At the r2SCAN+rVV10 level, HgZn3Ga4Sb4Te4 [Cm, #8] (without spin polarization) shows a ρ of 5.98 g/cc and an energy of cohesion of 2.75 eV atom⁻¹.
According to r2SCAN, LiMgAl3TiSi2O12 [P2_1, #4] has a shear modulus μ of 58 GPa and a Young's modulus of elasticity of 138 GPa.
At the r2SCAN level, Fe9B2As4 [I-42m, #121] shows a calculated electronic band gap of 0.0 eV.
At the r2SCAN+rVV10 level, the MgCdSiS4 (116) surface [I-4, #82] shows a γ_surf of 0.7 J/m^2.
According to r2SCAN, LuCo15Ga16 [Fm-3m, #225] has a formation energy of -0.2 eV atom⁻¹.
According to r2SCAN, HfZr3I4F12 [C2/m, #12] has a magnetic moment of 0.0 μB per atom.
At the r2SCAN level, Sc2HgB3 [P-3m1] shows an average volume per atom of 13 Å³ per atom.
At the r2SCAN+rVV10 level, the In3AlN4 (110) surface [I-42m, #121] shows a γ_surf of 1.9 J/m^2.
At the r2SCAN+U level, Y6V5SiO24 [I-4m2] shows a bulk modulus K of 140 GPa.
At the r2SCAN level, the Al4SnSb2Te (110) surface [P-42m, #111] shows a γ_surf of 0.6 J/m^2.
At the r2SCAN level, KSc5Ir4Ag2 [P4/mmm, #123] shows a ρ of 9.20 g/cc, an energy of cohesion of 5.36 eV atom⁻¹ and a total density of states (TDOS) at EF of 0.292 per eV per atom.
At the r2SCAN level, NaBaBP2 [Fmmm] shows a formation energy of -0.6 eV atom⁻¹.
According to r2SCAN+rVV10, BaCa4Te5 [P6_3/mmc, #194] has a magnetic moment of 0.0 μB per atom.
At the r2SCAN level, Rb4Si11O24 [P-4, #81] shows a ρ of 2.55 g/cc and an energy of cohesion of 5.96 eV atom⁻¹.
At the PBEsol, at the ground state's structure level, Cs2NaYH6 [Fm-3m, #225] shows a Ce(III) 5d level depth below EC (est.) of 0.91 eV.
According to r2SCAN, hafnium titanate (HfTiO4) [I4_1/amd, #141] has a r2SCAN high-frequency relative permittivity of 4.62.
According to r2SCAN, Hf2Ru5Ga2 [P3m1, #156] has a shear modulus μ of 96 GPa and a Young's modulus of elasticity of 250 GPa.
At the r2SCAN level, Sc2Hf7N10 [C2/m, #12] shows a bulk modulus K of 235 GPa.
At the r2SCAN level, AgAu3Sc4O8 [P2/m, #10] shows a calculated electronic band gap of 2.2 eV.
According to r2SCAN, the (001) surface of Y3Zr2Sn2Sb [P4/nmm] has a γ_surf of 0.6 J/m^2.
According to r2SCAN, HfVB4 [Immm, #71] has a bulk modulus K of 250 GPa.
According to r2SCAN, YPd2 [Fd-3m, #227] has a shear modulus μ of 45 GPa and a Young's modulus of elasticity of 120 GPa.
At the r2SCAN level, La2NpO6 [Fddd, #70] (without spin polarization) shows a formation energy of -3.4 eV atom⁻¹.
According to r2SCAN, the (111) surface of ScTi2N3 [P4/nmm] has a work function φ of 2.4 eV.